Calculated properties

We ran PBEsol on HSE06 geometries on Sn on Ga's site next to interstitial H in zinc-blende GaAs in F-43m (charge +1, spin 1/2, about C3v symmetry, nucleus: As with 4 Ga at 2.45 Å, 6.22 Å from the atom with the most spin, mean of 3 alike) (remark: this charge is never the stable one) and found that its arsenic-75 quadrupolar coupling constant CQ is 6.38 MHz and its atomic spin population (Voronoi partitioning) is 0.020 electrons.